Simulation summary

1. Nb2TiMo (space group P4/mmm): PBEsol (remark: without LO-TO splitting) highest zone-center phonon frequency 255 cm-1
2. Ba2GaNbO6 (space group P4/mmm), -0.8% strain applied along the [100] axis: HSE06 (remark: without LO-TO splitting) highest zone-center phonon frequency 703 cm-1